AlNbO4 [C2/m, No. 12], electrons in the conduction band / HSE06 + spin-orbit coupling / Seebeck coefficient α for a doping density of 1e+18/cm³ at 900 K -749 μV/K / Seebeck coefficient α for a doping density of 1e+19/cm³ at 900 K -551 μV/K / Seebeck coefficient α for a doping density of 1e+20/cm³ at 900 K -354 μV/K / Seebeck coefficient α for a doping density of 1e+21/cm³ at 900 K -165 μV/K
Ge2O8ScTa [I-4m2, No. 119] / r2SCAN / refractive index for light polarized perpendicular to the c axis 2.048 / refractive index for polarisation parallel to the c-axis 2.162
Li2Se4SnZn [Pc, No. 7] / r2SCAN (remark: without LO-TO splitting) / ω_max(Γ) 350 cm-1
CaO4Zn3 [Cm, No. 8] / HSE06 / high-frequency dielectric constant 3.59 / optical refractive index 1.90 / refractive index anisotropy (Δn) 0.025 / normal-incidence reflectivity from ε_∞ 0.096 / electronic polarizability α_e 11.6 Å³ per formula unit
BaNi2O7Sn2 [I4/mmm, No. 139] / r²SCAN+U / highest phonon frequency ω_max 774 cm-1 / highest zone-centre LO frequency 770 cm-1 / first moment of the normalized phonon density of states 323 cm-1 / Debye temperature from the mean phonon frequency 619 K / width of the widest forbidden frequency range between phonon bands 17 cm-1 / E_ZPE 60.0 meV atom⁻¹
Nb2O6Sr [C2/m, No. 12] / r2SCAN / high-frequency dielectric constant 3.85 / vibrational part of the static dielectric constant 10.8 / optical refractive index 1.96 / refractive index anisotropy (Δn) 0.183 / normal-incidence reflectivity from ε_∞ 0.106 / electronic polarizability α_e 15.4 Å³ per formula unit
alpha-AgS2Sb [C2/c, No. 15] / r²SCAN + spin-orbit coupling / ratio of electrical conductivity to relaxation time along the highest-conductivity axis at 900 K without doping 0.0010 ×10¹⁸ per Ω m s / undoped electrical conductivity over relaxation time along the second principal axis at 900 K 0.00098 ×10¹⁸ per Ω m s / relaxation-time-normalized conductivity at 900 K (undoped, third-highest principal value) 0.00024 ×10¹⁸ per Ω m s
BaAg2GeS4 [I-42m] / r2SCAN (remark: signs depend on the cell's orientation) / electronic contribution to the electro-optic coefficient r41 1.06 pm/V / electronic contribution to the electro-optic coefficient r63 0.88 pm/V